{"compound": "tetragonal CaMg4Cd2", "space_group": "P42/mnm", "method": "r2SCAN with the coupling to phonons", "γ (r2SCAN, with SOC correction if any) [mJ/(mol K²)]": 11.43}
{"compound": "Ni3Sn4", "space_group": "C2/m", "method": "Eliashberg theory (on r2SCAN's linear response, with PBEsol's spin-orbit correction)", "γ (r2SCAN, with SOC correction if any) [mJ/(mol K²)]": 7.90, "anisotropic Migdal–Eliashberg critical temperature T_c (r²SCAN, SOC-corrected where applicable) [K]": 0.0, "electron-phonon coupling parameter λ_el-ph": 0.27, "isotropic Eliashberg T_c [K]": 0.0, "electron–phonon coupling constant times mean square phonon energy (r2SCAN, including any spin–orbit correction) [meV²]": 72, "r2SCAN logarithmically averaged phonon energy ħω_log, with the spin-orbit coupling correction if any [meV]": 14.3}